First-principles data

When Rb2OsTaO6 in No. 74 is calculated with DFT-r2SCAN, the total magnetic moment per atom is 0.00 μB/atom.
We ran DFT-r2SCAN on CaRh3B2 in P6/mmm and found that its total magnetic moment per atom is 0.00 μB/atom.
When NaMgMoF6 in P42nm is calculated with r2SCAN+U (remark: the magnetic order is undecided), the total magnetic moment per atom is 0.33 μB/atom.
We ran DFT-HSE06 on Ca2VO4 in No. 138 and found that its total magnetic moment per atom is 0.00 μB/atom.
We ran DFT-PBE on FeCoBeP in No. 129 and found that its total magnetic moment per atom is 0.06 μB/atom.
When CoFeVO5 in No. 15 is calculated with DFT-r2SCAN, the total magnetic moment per atom is 0.00 μB/atom.
We ran r2SCAN+U on LiAlV4O6 in No. 10 and found that its total magnetic moment per atom is 0.00 μB/atom.
When TlAuCl2 in No. 62 is calculated with r2SCAN+rVV10, the total magnetic moment per atom is 0.00 μB/atom.